## Ca2IrH5 [I4mm]
r2SCAN results
effective mass of electrons in the (001) plane: 0.71 m₀
electron m* (∥ c): 0.55 m₀

## Ga4TiO8 [C2/m]
r2SCAN results
E(VB) − E(VB−1): 0.10 eV

## Ti2VAl [Cmcm, orthorhombic]
r2SCAN results
cell volume per atom: 16.1 Å3/atom

## Cs2PuI2Cl4 [C2/m, monoclinic]
r2SCAN+rVV10 results
valence-band hole effective mass at an angle of 17° to the reciprocal axis c*: 1.3 m₀
hole effective mass along the b axis: 3.8 m₀